First-principles data

Calculations on CdCsSb (P4/nmm, no. 129) with r²SCAN+rVV10 yield an average volume per atom of 35.9 A^3/atom. With r2SCAN meta-GGA, we obtain for BEu₂Pd₄Pt₂ (Imm2, no. 44) an average volume per atom of 16.7 A^3/atom.